{"formula": "B₆P₅As", "sg": "No. 8", "xc": "r²SCAN", "calculated max. energy gap near E_F [eV]": 1.358, "calculated energy separation between the highest filled and lowest empty states [eV]": 1.358}
{"formula": "ordered Si₀.₅Ge₀.₅", "sg": "No. 156", "case": "Bi-for-Ge substitution (BiGe), substituted fraction x = 1/18", "xc": "PBEsol", "remark": "doubtful", "ΔE_sub [eV]": 1.41}
{"formula": "Cd2ZnSeTe2", "sg": "Imm2", "xc": "LDA", "electron effective mass m* [m_0]": 0.04}
{"formula": "TaN", "case": "thin (112̄0)-oriented layer, approx. thickness 7 Å, Mo instead of the outermost Ta", "xc": "LDA", "D(E) averaged from about 0.2 eV below to about 0.2 eV above E_F [states/eV per atom]": 0.652, "maximum atom-resolved spin moment [μB]": 0.000}
{"formula": "CoB (010)", "sg": "No. 62", "case": "d_slab = 6.1 Å", "xc": "WC", "electron work function [eV]": 5.27}
{"formula": "C15 ScIr₂", "sg": "No. 227", "case": "neutral antisite Ir on the Sc sublattice (IrSc), 24-atom host supercell, Ir-rich regime", "xc": "PBE", "remark": "doubtful: it includes the strain energy of another functional's geometry", "defect formation energy [eV]": 1.25}
{"formula": "SrBiO₂I (100)", "sg": "No. 63", "case": "d_slab = 8.8 Å", "xc": "r²SCAN+D3(BJ)", "E_vac − E_CBM [eV]": 4.38}
{"formula": "InGaTe₅ (100)", "sg": "No. 82", "case": "d_slab = 15.9 Å", "xc": "PBEsol", "mean nearest-neighbour (NN) spacing [Å]": 2.699, "film thickness t from the outermost nuclear positions [Å]": 14.81, "shortest nearest-neighbor distance [Å]": 2.581}
{"formula": "ordered Sn₀.₅Ge₀.₅O₂ (100)", "sg": "No. 65", "case": "d_slab = 6.5 Å", "xc": "PBEsol", "E_vac − E_CBM [eV]": 6.98}
{"formula": "MoGeSi", "sg": "No. 107", "case": "Cu-for-Ge substitution (CuGe), Cu doping level: 20%", "xc": "PBEsol", "D(E) averaged from about 0.4 eV below to about 0.4 eV above E_F [states/eV per atom]": 0.431}
{"formula": "orthorhombic LaInO3", "sg": "Pnma", "case": "(001) surface, 8.7 Å film", "xc": "PBE", "ionization potential [eV]": 5.46}
{"formula": "Sn₂SiGeO₈", "sg": "No. 6", "xc": "SevenNet-0 (machine-learned potential)", "formation energy from the elements [eV/atom]": -1.83}